Calculated properties

When orthorhombic RhIrAl (Fmmm) is calculated with OFR2, the mean density of states in a window of roughly ±0.2 eV centred on E$_{F}$ is 0.574 states/eV per atom. When monoclinic MgSn$_{2}$Se$_{3}$ (C2/m) (C2/m atomic arrangement) is calculated with DFT (PBEsol) (remark: doubtful: the gap is so narrow that the bands may be inverted), the directionally averaged hole effective mass (harmonic mean) is 0.209 m0. When orthorhombic CuCd$_{2}$GaSe$_{4}$ (Pmn2$_{1}$) is calculated with DFT (r2SCAN) (remark: doubtful), the 589 nm extinction coefficient is 0.350. When Ag5Al2 (I4/mmm) (at 7.5 GPa) is calculated with hybrid DFT (HSE06), the cell volume per atom is 15.7 Å³/atom.